First-principles data

We ran r²SCAN on Co₃Rh (P6₃/mmc, #194) and found that its ρ is 9.98 g cm⁻³, its E_compound − E_competing phases is 19 meV atom⁻¹, its cohesion energy is 4.90 eV atom⁻¹ and its N(EF) is 0.71 per eV per atom.